Computed values

formula & symmetry & system & theory & remark & result \\
\hline
VOs(1 0 0) slab & #221 & - & DFT-r2SCAN & - & surface formation energy 3.09 J/m^2 \\
Ca2TbRuO6(0 1 0) slab & #14 & - & DFT-r2SCAN & - & surface formation energy 1.33 J/m^2 \\
Zn2CoTeO6 & #15 & - & r²SCAN+U & - & K_0 132 GPa \\
double perovskite Ca2ScTaO6 & - & - & r²SCANh & - & formation energy from the elements -3.52 eV/atom \\
CdSc2O4 & Fd-3m & - & r²SCAN+rVV10 & - & G-modulus 58 GPa; Young's modulus (Y) 156 GPa \\
HgGa2Se3 & P21/m & - & G0W0 from r²SCAN (with r²SCAN's spin-orbit coupling added) & - & calculated minimum direct band gap (G0W0+SOC) 2.53 eV; calculated energy difference between the lowest direct and fundamental quasiparticle gaps (G₀W₀ including spin–orbit coupling) 0.00 eV \\
SrLa2Se4 & #122 & - & r²SCAN+rVV10 & - & volume per atom 27.1 Å³/atom \\
BaPd2As2 & #139 & - & r²SCAN+rVV10 & - & theoretical density 7.95 g/cm^3; energy above the convex hull of competing phases -18 meV/atom; cohesion energy 4.31 eV/atom; DOS at the Fermi level 0.39 per eV per atom \\
Mg2NiO3 & C2/m & - & r²SCAN+U & - & magnetic moment 0.00 Bohr magnetons per atom \\
CaAg10Zn2 & #69 & - & DFT-r2SCAN & - & volume per atom 18.2 Å³/atom \\
cubic NaClO3 & - & - & DFT-r2SCAN & - & magnetic moment 0.00 Bohr magnetons per atom \\
thiospinel CuTi2S4 & #227 & - & DFT-r2SCAN & - & formation energy from the elements -1.36 eV/atom \\
Ba3ThSe7 & #44 & - & r²SCAN's bands fitted to HSE06's (with spin-orbit coupling) & - & HSE06+SOC band gap of the bands used 1.72 eV \\
Cu2MoO5 & C2/m & - & r²SCAN+rVV10 & the magnetic order is undecided & magnetic moment 0.12 Bohr magnetons per atom \\
Y2MgS3 & #164 & - & phonons alone in PBEsol, at 300 K & - & electronic mean free path ℓ at T = 300 K 7.5 nm \\
TaGeSi & P3212 & (2-1-11) surface & DFT-r2SCAN & - & surface formation energy 1.76 J/m^2 \\
Ca2CoTaO6 & #11 & no spin & r²SCAN+U & - & volume per atom 11.1 Å³/atom \\
TmIr3B2 & P6/mmm & - & DFT-r2SCAN & - & middle principal plasma frequency normalised by the highest 0.54; solar absorptance α_s (flat surface) 44 %; daylight transmittance at a film thickness of 10 nm 23 %; plasmonic quality factor −ε_1/ε_2 at 633 nm 0.00; reflectance (633 nm) 53 %; reflectance difference between polarizations at 633 nm 21 points \\
La6CoHg2 & #38 & - & DFT-r2SCAN & - & photon-energy span of the hyperbolic band 0.00 eV; chroma in the L*a*b* color space 2; L* value 84.6; CIE a* -1; b* color value (+ yellow, − blue) 2; lowest plasma energy E_p over electric-field directions 1.66 eV \\
Ag2GeS3(0 0 1) slab & #14 & - & DFT-r2SCAN & - & VBM depth below vacuum 5.73 eV \\
Mg2Sc3CrS8 & #166 & - & DFT-r2SCAN & - & volume per atom 20.9 Å³/atom \\
NiSb2O6 & #136 & - & Boltzmann equation in r²SCAN+U & - & proportion of κ_lat due to intermode phonon tunnelling at 300 K (Boltzmann transport, r²SCAN+U) 1.00 %; r2SCAN+U BTE mode-averaged phonon linewidth normalized by frequency at 300 K 0.80 % \\
NbRhSb & #216 & - & DFT-r2SCAN & - & theoretical density 8.89 g/cm^3; energy above the convex hull of competing phases 160 meV/atom; cohesion energy 5.25 eV/atom; DOS at the Fermi level 0.63 per eV per atom \\
K2CoV2O7 & #113 & - & HSE06, on the structure from r²SCAN+U & - & clamped-ion dielectric permittivity ε(∞) 2.98 \\
Li5NiMn2O8 & C2/m & - & r²SCAN+U & the magnetic order is undecided & maximum magnetic moment on an individual atom 2.61 Bohr magnetons; saturation magnetization 0.62 T; energetic preference for ferromagnetism over the lowest-lying alternative ordering 0.0 meV per magnetic atom \\
stillwellite-(Ce) (CeSiBO5) & - & (11-20) surface plane & DFT-r2SCAN & may be polar & surface formation energy 0.87 J/m^2 \\
La5IrIn2 & #55 & - & r²SCAN+rVV10 & - & volume per atom 31.7 Å³/atom \\
Be2TeSe & I-42d & - & DFT-HSE06 & - & calculated band gap E_g 2.94 eV \\
α-LiGaO2(10-14) slab & - & - & DFT-r2SCAN & - & VBM depth below vacuum 6.05 eV \\
PoO2 & #225 & - & DFT-HSE06 & - & calculated minimum vertical gap between the valence and conduction bands 4.19 eV; calculated band gap with SOC 1.88 eV \\
Ti2Pd3Pt3 & #194 & - & DFT-r2SCAN & - & room-temperature resistivity 23.2 uOhm cm \\
ZrSnO3 & #148 & - & DFT-HSE06 & - & calculated band gap E_g 3.16 eV \\